First-principles data

We ran r2SCAN+rVV10//rev-vdW-DF2 on the surface reaction Si₂H₆_ads + Cl_ads → SiH₃SiH₂_ads + HCl_ads on Si-terminated C54-TiSi₂(111) (remark: not checked against measurements) and found that its ΔE_rxn (species adsorbed separately) is 0.77 eV.
When the reaction O-H* + Ru(tmm)(CO)3 → O-Ru(CO)3(tmm·H)* (Ru(tmm)(CO)3 = tricarbonyl(trimethylenemethane)ruthenium) at a full inhibitor layer of butylphosphonic acid (bound by BuPO3H2 + OH* → PC4H10O3* + H2O; 3.4 per nm²), less one molecule per cell, on amorphous TiO2 with 4.1 OH per nm² (1.46 nm² cell) is calculated with HSE06-D3(BJ)//r2SCAN+rVV10 (remark: not checked against measurements; one patch of a glass that a learned potential made; the reference layer relaxed to a lower form), the energy change of reaction from isolated reactants to adsorbed products is 1.33 eV.
When the reaction APTES → Si(OEt)2(C3H8N)* + OEt* (APTES = (3-aminopropyl)triethoxysilane) on bare W(110) (1.13 nm² cell) is calculated with rev-vdW-DF2//r2SCAN+rVV10 (remark: not checked against measurements), the ΔEr for forming the adsorbed products from the non-interacting reactants, with the surface annealed is -3.61 eV.
When the reaction SiFI* → SiF* + I* on Si-terminated CoSi2(111) is calculated with rev-vdW-DF2 (remark: not checked against measurements), the ΔE_rxn (species adsorbed separately) is -0.36 eV.
We ran RPBE//rev-vdW-DF2 on the reaction hfac* + O* → CF3C(O)CC(CF3)O* + OH* on Cu(111) (hfac: hexafluoroacetylacetonate) (remark: not checked against measurements) and found that its ΔE_rxn (species adsorbed separately) is 0.05 eV.
We ran rev-vdW-DF2//r2SCAN+rVV10 on the reaction Ru(PhEt)(Et-chd) → Ru(PhEt)* + Et-chd* (Ru(PhEt)(Et-chd) = (1-ethyl-1,4-cyclohexadiene)(ethylbenzene)ruthenium) on bare Ru(0001) slab (lateral cell area: 1.01 nm²) (remark: not checked against measurements) and found that its energy change of reaction from isolated reactants to adsorbed products is -4.20 eV.
We ran rev-vdW-DF2 on Cl loss from Ta(NH₂)Cl₂* to give Ta(NH₂)Cl* and Cl* on the N-terminated (10-11) facet of epsilon-TaN (remark: this method puts whole depositions too far uphill) and found that its ΔE_rxn (species adsorbed separately) is -0.53 eV.
When the elementary step CH₃NHCH₂* + * → CH₃NHCH* + H* on Ir(111) is calculated with rev-vdW-DF2 (remark: not checked against measurements), the ΔE_rxn (species adsorbed separately) is -0.18 eV.